{"compound": "LiYS2", "space_group": "P-3m1", "method": "HSE06", "volume [Å³ per atom]": 21}
{"compound": "TiAl3-type Pd3In", "system": "+0.75% strain applied along the [110] axis", "method": "PBEsol", "density of states within about 0.2 eV of the Fermi level [states/eV per atom]": 0.422, "mean Fermi velocity [10⁵ m/s]": 6.205, "energy relative to the unstrained cell [meV/atom]": 0.291, "uniaxial stress, positive in tension [GPa]": 0.841}
{"compound": "Br2 Cs1 F1 Sn1", "space_group": "P2_1/m, No. 11", "system": "pressurized to 1.5 GPa", "method": "PBEsol", "volume [Å³ per atom]": 28}
{"compound": "Ag1 Au5 F4 S2", "space_group": "C2/m, No. 12", "method": "PBEsol", "mean distance from Ag to its 2 nearest neighbours [Å]": 2.435, "mean distance from Au to its 2 nearest neighbours [Å]": 2.239}
{"compound": "ordered Zn0.5Cd0.5Se0.25S0.75", "space_group": "P1, No. 1", "method": "HSE06", "formation energy [eV per atom]": -0.8}
{"compound": "B2 Fe1 Ir1 Sr1", "space_group": "I-4m2, No. 119", "method": "MACE-MPA-0 (machine-learned potential)", "remark": "without LO-TO splitting", "highest zone-center phonon frequency [cm⁻¹]": 629}
{"compound": "ordered Sn0.4Ge0.6", "space_group": "R3m, No. 160", "method": "optB86b-vdW", "remark": "doubtful: it includes the strain energy of another functional's geometry", "formation energy [eV per atom]": 0.0}
{"compound": "In1 N4 Sc2 Y1", "space_group": "P4/mmm, No. 123", "method": "MACE-MPA-0 (machine-learned potential)", "bulk modulus [GPa]": 179}